Calculated properties

Pd2Nb (Immm), at p = 6 GPa by LDA => DOS near EF (about ±0.2 eV) 0.606 states/eV per atom, average vF 5.619 10⁵ m/s
MoSeTe (C2/m) by rVV10 => DOS near EF (about ±0.2 eV) 0.443 states/eV per atom, Voigt–Reuss–Hill shear modulus 18.00 GPa, modulus of elasticity (Hill average) 47.08 GPa, Poisson's ratio from the Hill-averaged bulk and shear moduli 0.308, polycrystalline longitudinal elastic wave velocity vl 3.062 km s⁻¹, vt (polycrystal) 1.613 km s⁻¹
Fe6PtPd (Fm-3m), +1% uniaxial strain along [001] by PBEsol => DOS near EF (about ±0.2 eV) 1.098 states/eV per atom, spin polarisation in the vicinity of the Fermi level -58.33 %, largest on-site spin moment 2.629 Bohr magnetons, M_orb for the most magnetic atomic species 0.072 Bohr magnetons, ΔE vs. the undeformed cell 0.208 meV per atom, longitudinal stress in uniaxial tension (+) or compression (−) 0.631 GPa
Nb6GeSb (Pm-3) by OFR2 (remark: doubtful: the average over energy may be far from the value at the Fermi level itself, and can even change the other way) => DOS near EF (about ±0.2 eV) 1.156 states/eV per atom
NiZn2Cu5 (Pmmm) by MS2 => DOS near EF (about ±0.2 eV) 0.361 states/eV per atom
Rh3MnAs4 (Pm) by AM05 => DOS near EF (about ±0.2 eV) 0.421 states/eV per atom, spin polarisation in the vicinity of the Fermi level -5.03 %, largest on-site spin moment 1.315 Bohr magnetons
RbGeO (I4/mmm) by PBEsol => DOS near EF (about ±0.2 eV) 0.175 states/eV per atom
SnNb (I4/mmm), +1.6% strain applied along the [001] axis by PBEsol => DOS near EF (about ±0.2 eV) 0.786 states/eV per atom, average vF 3.606 10⁵ m/s, ΔE vs. the undeformed cell 2.825 meV per atom, longitudinal stress in uniaxial tension (+) or compression (−) 2.660 GPa